Calculated properties

r2SCAN meta-GGA run on coesite (silica) in C2/c, Mg_Si (site 2 of 2), substituted fraction x = 1/8 finished: net magnetic moment of the simulation cell (spin only) = 2 Bohr magnetons, maximum spin magnetic moment on a single atom = 0.477 Bohr magnetons